Computed values

Task: estimate the r²SCAN result for TiN (Fm-3m) (under a constant hydrostatic pressure of 8 GPa, in shear on (110) along [1-10], other stresses relaxed, stress and strain counted from the hydrostatic state).
Answer: enthalpy change on shearing to 1.4% strain at constant pressure 1.6 meV atom⁻¹, enthalpy change on shearing to 3.5% strain at constant pressure 9.8 meV atom⁻¹, enthalpy change on shearing to 7% strain at constant pressure 38.1 meV atom⁻¹ and enthalpy change on shearing to 10.5% strain at constant pressure 83.2 meV atom⁻¹

Q: What does r²SCAN give for GaAs (F-43m, cubic) (uniaxial tension along [100] superimposed on a constant hydrostatic pressure of 4 GPa, other stress components relaxed, stress and strain relative to the hydrostatic state)?
A: The enthalpy change ΔH at a tensile strain of 30% is 524.7 meV atom⁻¹ and the enthalpy change ΔH at a tensile strain of 32.5% is 594.1 meV atom⁻¹.

Q: What does r²SCAN give for W (Im-3m, cubic) (uniaxial tension along [100] superimposed on a constant hydrostatic pressure of 8 GPa, other stress components relaxed, stress and strain relative to the hydrostatic state)?
A: The enthalpy change ΔH at a tensile strain of 1% is 2.3 meV atom⁻¹, the enthalpy change ΔH at a tensile strain of 2.5% is 13.9 meV atom⁻¹, the enthalpy change ΔH at a tensile strain of 5% is 51.5 meV atom⁻¹, the enthalpy change ΔH at a tensile strain of 7.5% is 107.8 meV atom⁻¹, the enthalpy change ΔH at a tensile strain of 10% is 176.8 meV atom⁻¹ and the enthalpy change ΔH at a tensile strain of 12.5% is 250.6 meV atom⁻¹.

Task: estimate the r²SCAN result for Al (Fm-3m, cubic) (sheared along [11-2] on the (111) plane with hydrostatic pressure held at 4 GPa, remaining stresses relaxed, stress and strain referenced to the hydrostatically compressed crystal) (remark: past the first instability in r2SCAN).
Answer: enthalpy change on shearing to 17.5% strain at constant pressure 51.9 meV atom⁻¹, enthalpy change on shearing to 21% strain at constant pressure 67.5 meV atom⁻¹ and enthalpy change on shearing to 24.5% strain at constant pressure 82.1 meV atom⁻¹

Task: estimate the r²SCAN result for MoSi2 (I4/mmm) (C11b structure, under a constant hydrostatic pressure of 4 GPa, in shear on (110) along [1-11], other stresses relaxed, stress and strain counted from the hydrostatic state).
Answer: enthalpy change on shearing to 1.4% strain at constant pressure 1.6 meV atom⁻¹, enthalpy change on shearing to 3.5% strain at constant pressure 10.1 meV atom⁻¹, enthalpy change on shearing to 7% strain at constant pressure 40.1 meV atom⁻¹, enthalpy change on shearing to 10.5% strain at constant pressure 88.5 meV atom⁻¹, enthalpy change on shearing to 14% strain at constant pressure 153.2 meV atom⁻¹ and enthalpy change on shearing to 17.5% strain at constant pressure 230.8 meV atom⁻¹

Q: What does r²SCAN give for WSi2 (I4/mmm) (C11b structure, under a constant hydrostatic tension of 2 GPa, in tension along [100], other stresses relaxed, stress and strain counted from the hydrostatic state) (remark: past the first instability in r2SCAN)?
A: The enthalpy change ΔH at a tensile strain of 15% is 285.7 meV atom⁻¹, the enthalpy change ΔH at a tensile strain of 15.6% is 305.9 meV atom⁻¹, the enthalpy change ΔH at a tensile strain of 16.2% is 325.1 meV atom⁻¹, the enthalpy change ΔH at a tensile strain of 16.9% is 344.7 meV atom⁻¹ and the enthalpy change ΔH at a tensile strain of 17.5% is 363.4 meV atom⁻¹.

Q: What does r²SCAN give for GaN (P63mc, hexagonal) (B4 phase, fixed isotropic pressure 8 GPa, tensile axis [0001], all other stresses relaxed, hydrostatic state as the reference for stress and strain)?
A: The enthalpy change ΔH at a tensile strain of 15% is 259.6 meV atom⁻¹, the enthalpy change ΔH at a tensile strain of 15.8% is 284.6 meV atom⁻¹, the enthalpy change ΔH at a tensile strain of 17.5% is 332.9 meV atom⁻¹ and the enthalpy change ΔH at a tensile strain of 20% is 400.7 meV atom⁻¹.